Simulation summary

dissociative electron capture by gaseous IrOI to give IrO + I⁻ was studied in ωB97M-V//ωB97X-D3(BJ) (remark: not checked against measurements; a ground state's spin is unsure; spin-contaminated), where its E_th (thermochemical, 0 K) equals -0.30 eV. Within PBE0-D3(BJ)//ωB97X-D3(BJ), the gas-phase ion-pair formation e⁻ + IrOCl → IrO⁺ + Cl⁻ + e⁻ (remark: not checked against measurements) is found to have an E_th (thermochemical, 0 K) of 9.75 eV.